Simulation summary

Crystal	System	Theory	Result
non-polar orthorhombic (Pbcn) HfO2	clamped to the polar phase's (101) plane at +2% biaxial strain, in its own lowest orientation	r2SCAN+rVV10	mean net Bader charge of Hf 2.74 e; mean net Bader charge of O -1.37 e
polar orthorhombic (Pca21) Hf₀.₅Zr₀.₅O₂	in-plane cell vectors of the polar phase's (111) plane scaled by -1% biaxial strain, own orientation of lowest energy, one special quasi-random Hf₁₆Zr₁₆O₆₄ cell	r2SCAN+rVV10	mean net Bader charge of Hf 2.73 e; mean net Bader charge of Zr 2.69 e; mean net Bader charge of O -1.35 e